DFT results

| compound | space group | system | theory | remark | result |
|---|---|---|---|---|---|
| Ti₅Sn₂ | C2/m | Nb_Ti center (site 1 of 3), substitution level 1/20 | optB88-vdW | - | density of states within about 0.4 eV of the Fermi level 1.213 states/eV per atom |
| SrPbTi2O6 | C2/m | neutral Ti-on-Sr antisite, 40-atom cell, from the pure elements | DFT-PBEsol | doubtful: it relaxed to a cell whose proportions differ from the given one's by over 8% | formation energy 1.66 eV |
| Y₂HfZrN₄ | P2/m | - | HSE12s | - | density of states within about 0.4 eV of the Fermi level 0.198 states/eV per atom |
| Tl₃ClBr₂ | Immm | (010) facet, 13.0 Å thick | DFT-HSE06 | - | calculated smallest direct gap 3.597 eV |
| MgHg₄Te₅ | Cm | neutral V_Te center (site 2 of 5), 30 atoms per supercell, pure elements as reference | vdW-DF-C09 | doubtful: it includes the strain energy of another functional's geometry | formation energy 2.00 eV |
| ZrRu₃C | Pm3̄m | Mo_Zr center, substitution level 1/8 | r²SCAN-L | - | density of states within about 0.4 eV of the Fermi level 0.400 states/eV per atom |
| GaS (gallium(II) sulfide) | C2/m | - | GLLB-SC | - | hole mass (harmonic mean over directions) 1.097 m_e |
| Ca₇CuPt₂O₁₂ | C2 | H_O center (site 3 of 6), substitution level 1/24 | WC | - | calculated widest gap near the Fermi level 1.267 eV; calculated gap between filled and empty levels 0.049 eV |
| CuSn2GaO4 | C2/m | (100) surface, 11.3 Å film | r²SCAN+D3(BJ)-ATM | - | electron affinity 3.29 eV |
| Al₅PAs₂Sb₂ | R3m | neutral V_Al center (site 1 of 5), 40 atoms per supercell | DFT-HSE06 | - | calculated widest gap near the Fermi level 0.842 eV; calculated gap between filled and empty levels 0.000 eV |
| HfZrTi₂Se₈ | C2/m | two-dimensional crystal, 2L | r²SCAN+rVV10 | - | cleavage energy 0.35 J/m² |
| MoCo₂Al | Fm3̄m | neutral Co_Mo center, 32 atoms per supercell | DFT (LDA) | - | density of states within about 0.4 eV of the Fermi level 1.143 states/eV per atom; spin polarisation near the Fermi level -16.12 %; net spin moment of the cell 18.7 μB; largest spin moment on one atom 1.607 μB |
| Hf₂Ta₂V₃C₇ | R3m | N_C center (site 5 of 7), 14.3% N doping | r²SCAN-L | - | density of states within about 0.4 eV of the Fermi level 0.390 states/eV per atom |
| MgNbPd₆ | P4/mmm | Mo_Nb center, substitution level 1/4 | DFT-PBEsol | - | substitution energy 1.60 eV |
| Fr₂NaAlCl₆ | Fm3̄m | (110) facet, 7.3 Å thick | DFT-PBEsol | - | surface energy 0.22 J/m² |
| Ni2AlGe3 | C2221 | - | DFT-r2SCAN | - | density of states within about 0.4 eV of the Fermi level 0.253 states/eV per atom |
| Hf₅C₄N | C2/m | - | DFT-HSE06 | - | density of states within about 0.4 eV of the Fermi level 0.117 states/eV per atom |
| Zr₈Ga₄CN₃ | P3̄m1 | neutral V_N center (site 1 of 2), 48 atoms per supercell | DFT-HSE06 | - | density of states within about 0.4 eV of the Fermi level 0.326 states/eV per atom |
| Mg₁₀LaPd₂ | P1̄ | neutral Hᵢ center, 26 atoms per supercell, pure elements as reference | DFT-PBEsol | doubtful: it relaxed to a cell whose proportions differ from the given one's by over 8% | formation energy -0.33 eV |
| LaCoC | P2₁/c | - | PBEsol+DMFT | - | largest lasting moment of a d shell in the paramagnet 0.119 μB; largest instantaneous moment of a d shell 1.455 μB; mass enhancement of the quasiparticles 1.180 |
| Ga₄Al₂N₃As₃ | R3 | - | DFT-r2SCAN | - | formation energy -0.38 eV per atom |
| In₅Ga₃P₈ | R3m | Al_Ga center (site 1 of 3), 11.1% Al doping | v2-sregTM | - | calculated widest gap near the Fermi level 0.931 eV; calculated gap between filled and empty levels 0.931 eV |
| ScAgSn | P63mc | - | DFT-HSE06 | doubtful: it includes the strain energy of another functional's geometry | formation energy -0.53 eV per atom |
| Ta₂Nb₃Fe | Cm | - | HSE12s | doubtful | volume 17.5 Å³ per atom |
| Sr₂HgAsSb | Cmc2₁ | (100) facet, 4.6 Å thick | DFT-PBEsol | - | electron affinity 3.16 eV |
| NiCu₃ | Pmmn | (001) facet, 12.9 Å thick | DFT (LDA) | doubtful: it includes the strain energy of another functional's geometry | surface energy 1.98 J/m² |
| Y₂OsNiSi₃Ge | Pm | - | DFT-HSE06 | - | volume 17.4 Å³ per atom |
| Cd₄Zn₂Se₅Te | P3m1 | neutral Zn_Cd center (site 3 of 4), 36 atoms per supercell | DFT-r2SCAN | - | calculated widest gap near the Fermi level 0.508 eV; calculated gap between filled and empty levels 0.508 eV |
| Rh2Cu | P-3m1 | neutral Cu vacancy, 27-atom cell, Rh-rich | r²SCAN+D3(BJ) | - | formation energy 1.91 eV |
| TaNbP₂ | Pc | (010) facet, 9.4 Å thick | DFT-r2SCAN | - | electron affinity 3.99 eV |
| YCuSi | P6₃/mmc | (112̄0) facet, 10.2 Å thick | DFT (LDA) | doubtful: it includes the strain energy of another functional's geometry | surface energy 1.84 J/m² |
| ScCuB | Cmcm | (100) facet, 6.8 Å thick | DFT-r2SCAN | - | work function 4.01 eV |